Computed values

DD-RSH-CAM predicts that interstitial Si in h-BN (space group P63/mmc) has a distance between Si and its nearest neighbor B in the -3 charge state of 1.98 Å.